A neutral Sn-on-Zr antisite (14-fold site) in Zr6Sn2O [P4/mnc] (36-atom cell) was studied in HSE06, where its density of electronic states g(E) within roughly 0.4 eV on either side of the Fermi level equals 0.530 states/eV per atom.

Within r²SCAN, the trigonal BiLa3Se2(10-10) surface [P-3m1] (7.6 Å film) is found to have a surface energy per unit area of 1.0 J/m2.

Within r²SCAN+SOC, La replacing Ta in tetragonal MoTaN [P4/nmm] (12.5% La) is found to have a density of electronic states g(E) within roughly 0.4 eV on either side of the Fermi level of 0.261 states/eV per atom.

Within r²SCAN, Ag replacing Ru in tetragonal RuTi2 [P4/mmm] (1 in 8) is found to have a density of electronic states g(E) within roughly 0.4 eV on either side of the Fermi level of 0.840 states/eV per atom.

Within r²SCAN+SOC, the orthorhombic Pd3PtMg2(010) surface [Cmmm] (12.1 Å film) is found to have a surface energy per unit area of 1.4 J/m2.

Within MEAM (force field), tetragonal PdV [P4/nmm] (remark: doubtful: it relaxed to a cell whose proportions differ from the given one's by over 8%) is found to have a single-crystal elastic constant C44 of 76.19 GPa and a ν (Hill average) of 0.374.

Within r²SCAN, the (110) surface of epsilon-Ti2N [P42/mnm] (10.4 Å film) is found to have a density of electronic states g(E) within roughly 0.2 eV on either side of the Fermi level of 0.723 states/eV per atom.

Within MACE-MPA-0 (machine-learned potential), the orthorhombic NiCu2O3(010) surface [Pmmn] (14.0 Å film) (remark: not the ground state) is found to have a surface energy per unit area of 1.1 J/m2.

Within r²SCAN, Sn replacing Ga (site 3 of 3) in orthorhombic Ga8AgMg2 [Cmmm] (1 in 24) is found to have a density of electronic states g(E) within roughly 0.4 eV on either side of the Fermi level of 0.331 states/eV per atom.

Within PBEsol, trigonal ordered Cs0.5K0.5ZnAs [P-3m1] is found to have a single-crystal elastic constant C13 of 9.13 GPa, a single-crystal elastic constant C33 of 47.16 GPa, a single-crystal elastic constant C44 of 15.02 GPa, a ν (Hill average) of 0.220, a v_L (polycrystal) of 3.817 km/s and an isotropic aggregate V_S of 2.288 km/s.

The neutral Hf self-interstitial in trigonal TaHf3Se8 [P-3m1] (36-atom cell, from the pure elements) was studied in rev-vdW-DF2 (remark: doubtful: it includes the strain energy of another functional's geometry), where its formation energy E_f equals -1.2 eV.

the monoclinic Ni5Fe2(100) surface [C2/c] (10.9 Å film) was studied in r²SCAN+rVV10, where its vacuum work function equals 4.3 eV.

Au replacing Ag in tetragonal Ag2Pd9Sc [P4/mmm] (1 in 8) was studied in r²SCAN, where its density of electronic states g(E) within roughly 0.4 eV on either side of the Fermi level equals 0.824 states/eV per atom.

Ti replacing Hf in hexagonal HfBe2 [P6/mmm] (1 in 12) was studied in r²SCAN, where its substitution energy equals 0.3 eV.

tetragonal ZnAu2Ca2 [P4/mbm] was studied in PBEsol, where its bulk modulus B_0 equals 59 GPa.

Within r²SCAN-L, tetragonal Al3Ru [P42/mnm] is found to have a median of the energy distribution of optical transitions of 2.948 eV.